First-principles data

According to r2SCAN+U, KMnScF6 [P-31c] has a Mn quadrupolar coupling constant CQ (absolute value) of 15.6 MHz, a highest NQR transition frequency for Mn of 4.68 MHz, a main component Vzz of the EFG tensor at Sc of 1.36 ×10²¹ V/m², an EFG asymmetry parameter η at the Sc site of 0.00, a Sc quadrupolar coupling constant CQ (absolute value) of 7.23 MHz and a highest NQR transition frequency for Sc of 1.55 MHz.
According to r2SCAN meta-GGA, Ca₂Pt₄CuGa₃ [P4̄m2] has a reflectivity for light of wavelength 450 nm of 52 %, a reflectivity for light of wavelength 550 nm of 62 %, a reflectivity for light of wavelength 633 nm of 62 % and a reflectivity for light of wavelength 650 nm of 63 %.
According to r2SCAN+rVV10, NaBaTaSe₄ [P2₁/m] has a main component Vzz of the EFG tensor at Na of 0.41 ×10²¹ V/m², an EFG asymmetry parameter η at the Na site of 0.10, a Na quadrupolar coupling constant CQ (absolute value) of 1.02 MHz, a highest NQR transition frequency for Na of 0.513 MHz, a main component Vzz of the EFG tensor at Ba of -5.08 ×10²¹ V/m² and an EFG asymmetry parameter η at the Ba site of 0.37.
According to r2SCAN+U, CuFeO₃ [R3̄] has a dE_g/dP of 3.3 meV/GPa, a calculated band-gap deformation potential dE_g/d ln V of -0.69 eV, a calculated direct-gap volume deformation potential aV of -0.79 eV, a logarithmic derivative of the magnetic moment with respect to volume of 0.18 and a bulk modulus of 209 GPa.
At the r2SCAN meta-GGA level, Ca2AgZnN [P21/m] shows a closest Zn–N contact distance of 1.99 angstrom, a closest Ca–N contact distance of 2.38 angstrom and a closest Ag–Zn contact distance of 2.75 angstrom.
According to r2SCAN meta-GGA, NbV₂Mo [Pmma] has a lightness in the CIE L*a*b* color space of 82, an a* value of 1, a color parameter b* of 3 and a CIELAB chroma C* of 3.
According to r2SCAN meta-GGA, NbNiRuIr [Pmmm] has an Im ε_inter at ħω = 3 eV of 28 and an Im ε_inter at ħω = 5 eV of 9.6.
At the r2SCAN meta-GGA level, Ba4PdZn3 [Pmm2] shows a reflectivity for light of wavelength 450 nm of 35 %, a reflectivity for light of wavelength 550 nm of 55 %, a reflectivity for light of wavelength 633 nm of 60 % and a reflectivity for light of wavelength 650 nm of 61 %.
According to r2SCAN meta-GGA, CaPtAl₄Ge₂ [R3̄m] has a bulk modulus K of 79 GPa.
According to r2SCAN meta-GGA, WMo₂MnB₄ [Amm2] has an intraband plasma frequency of 4.66 eV, a root-mean-square Fermi velocity of 4.76 ×10⁵ m/s, a λ × ρ0 of 11.4 ×10⁻¹⁶ Ω m², a minimum plasma frequency of 4.41 eV, a largest principal plasma frequency of 4.80 eV and a resistivity–mean free path product along the best axis of 10.6 ×10⁻¹⁶ Ω m².
According to r2SCAN+rVV10, cubic vacancy-ordered double perovskite Rb₂TeI₆ has a shear modulus μ of 7.0 GPa, a tensile modulus of 18.2 GPa, a negative ratio of transverse to axial strain of 0.29, a density ρ of 4.54 g cm⁻³, a bulk modulus of 14.7 GPa and a universal anisotropy index A^U of 0.62.
At the r2SCAN+rVV10 level, SbS₂₄I₃ [R3m] shows a m*_DOS (electrons) of 5.0 mₑ, an effective conduction band density of states (300 K) of 2.8e+20 cm⁻³, an E_CB2 − E_CB1 of 0.00 eV, a mh* of 2.9 mₑ, a density-of-states mass md* for holes of 6.8 mₑ and an effective density of states in the valence band at room temperature of 4.5e+20 cm⁻³.
According to r2SCAN meta-GGA, NbRh₂Pt₆ [P4₂/mnm] has a Nb 4d partial density of states at the Fermi level per eV per Nb atom of 0.24, a Rh 4d partial density of states at the Fermi level per eV per Rh atom of 1.37 and a Pt 5d partial density of states at the Fermi level per eV per Pt atom of 0.84.
According to r2SCAN+rVV10, In(NH₃)₂F₃ [C2/m] has an energy above the convex hull of 0.0 meV per atom, a cohesive energy per atom of 3.68 eV per atom and a density ρ of 3.10 g cm⁻³.
At the r2SCAN+U level, MnTaNbO₆ [P2₁2₁2] shows an electron effective mass of 12.00 mₑ.
According to r2SCAN meta-GGA, ordered Cu₃Sn₀.₅Si₀.₅ [Pmm2] has a 44 component of the elastic stiffness tensor in Voigt notation of 54.4 GPa, a 55 component of the elastic stiffness tensor in Voigt notation of 57.9 GPa and a 66 component of the elastic stiffness tensor in Voigt notation of 69.1 GPa.
At the r2SCAN meta-GGA level, Zr₈ON₂ [C2/m] shows a lightness in the CIE L*a*b* color space of 77, an a* value of 0.00, a color parameter b* of 1 and a CIELAB chroma C* of 1.
At the r2SCAN meta-GGA level, Ba₂Sr₆Ca [C2/m] shows a (ρλ)_max (worst transport axis) of 102 ×10⁻¹⁶ Ω m² and a current spin polarization of 19 %.
According to r2SCAN meta-GGA, Mg6RhSn2 [P-62m] has a shear modulus μ of 24.4 GPa, a tensile modulus of 63.7 GPa, a negative ratio of transverse to axial strain of 0.31, a density ρ of 4.29 g cm⁻³, a bulk modulus of 54.1 GPa and a universal anisotropy index A^U of 0.55.
According to r2SCAN shifted to the HSE06 gap, CuAuS4 [P2/c] has a long-wavelength refractive index of 3.92, a high-frequency dielectric constant of 15.4, a RI at 589 nm of 3.08, a double refraction at long wavelengths of 1.052, a Δn(589 nm) of 0.935 and an E_onset (direct absorption, α = 1/μm) of 1.12 eV.
At the r2SCAN meta-GGA level, SrMg₄Si₂ [P4₂/mnm] shows a mean atomic volume of 22.6 Å3/atom.
According to r2SCAN meta-GGA, YRhBi [P6̄2m] has a lightness in the CIE L*a*b* color space of 72, an a* value of 2, a color parameter b* of -4 and a CIELAB chroma C* of 5.
According to r2SCAN meta-GGA, Nb₂Ni₃Pt₄ [C2/m] has an intraband plasma frequency of 3.33 eV, a root-mean-square Fermi velocity of 3.19 ×10⁵ m/s, a λ × ρ0 of 14.9 ×10⁻¹⁶ Ω m², a minimum plasma frequency of 2.63 eV, a largest principal plasma frequency of 3.65 eV and a resistivity–mean free path product along the best axis of 12.4 ×10⁻¹⁶ Ω m².
According to r2SCAN+U, SrMo(PO₄)₂ [P1̄] has an average on-site plus induced spin moment μs per Mo of 2 μ_B.